Simulation summary

Compound  Symmetry  Theory  Result
GaAuSc  P-62m  DFT-r2SCAN  ⟨V_Bader⟩(Sc) 11.1 Å3; ⟨V_Bader⟩(Au) 26.2 Å3; ⟨V_Bader⟩(Ga) 17.3 Å3
Ti4Cr2Ra2O13  C2/m  r2SCAN+U  V/N 12.9 Å^3/atom
IrTi4C2  Cmcm  DFT-r2SCAN  unscreened free-carrier plasma energy ħω_p 2.47 eV; minimum principal-axis bare plasma energy ħω_p,min 1.79 eV; lowest plasmon frequency 11.81 eV; solar-weighted absorptance of an optically thick sample 44 %; luminous transmittance of a 10 nm thick film 24 %; hyperbolic window width 0.00 eV
Rh7Yb4Sb6  Im-3m  DFT-r2SCAN  ε_2^inter(0.5 eV) 61; ε_2^inter(0.75 eV) 38; ε_2^inter(1 eV) 35; ε_2^inter(1.25 eV) 28; ε_2^inter(1.5 eV) 25; ε_2^inter(2 eV) 19
Tl2TeI6  P21/c  r2SCAN+rVV10  dE_g/dP -127 meV/GPa; calculated bandgap volume deformation potential α_V 2.07 eV; calculated change in the smallest direct energy gap per unit volumetric strain 2.28 eV; bulk modulus 16.3 GPa
Y2NiAl6Si4  R-3m  DFT-r2SCAN  Fermi-level density of states 0.21 per eV per atom
Os2NaO2Cl6  Immm  r2SCAN+rVV10  calculated E_g^SOC 0.00 eV
Sn15La4Ca  P4/mmm  DFT-r2SCAN  mean Bader effective charge Q_B of Ca 1.33 e; mean Bader effective charge Q_B of La 1.34 e; mean Bader effective charge Q_B of Sn -0.45 e
Nb2CuSr3O9  C2/m  DFT-r2SCAN  average electron effective mass 3.00 m0
Zn4Pd2Sc3  C2/m  DFT-r2SCAN  Sc 3d contribution to N(E_F) in states per eV per Sc atom 1.09; Pd 4d contribution to N(E_F) in states per eV per Pd atom 0.17; Zn 3d contribution to N(E_F) in states per eV per Zn atom 0.010
Bi4La2O9  C2  GW (G0W0 from r2SCAN)  calculated E_g^dir 2.86 eV; quasiparticle renormalization factor Z at the VBM 0.75; QP weight at the CBM 0.80; calculated E_g^SOC 2.69 eV; calculated SOC-corrected minimum direct gap 2.80 eV
Ag3IO6  C2/m  DFT-HSE06  calculated band gap 0.90 eV
CsCuGaF6  Imma  r2SCAN+U  mean Bader effective charge Q_B of Cs 0.95 e; mean Bader effective charge Q_B of Cu 1.48 e; mean Bader effective charge Q_B of Ga 2.21 e; mean Bader effective charge Q_B of F -0.77 e
HfK2TeSe2  Cmcm  r2SCAN+rVV10  electric field gradient V_zz at K 1.25 ×10²¹ V/m²; EFG asymmetry (K) 0.94; magnitude of C_Q(K) 1.83 MHz; maximum potassium nuclear quadrupole resonance (NQR) frequency 1.04 MHz; electric field gradient V_zz at Hf 14.1 ×10²¹ V/m²; EFG asymmetry (Hf) 0.54
La2Ge  Pnma  DFT-r2SCAN  mean Bader effective charge Q_B of La 0.95 e; mean Bader effective charge Q_B of Ge -1.90 e
Fe2TiO4  C2/c  r2SCAN+U  average electron effective mass 2.40 m0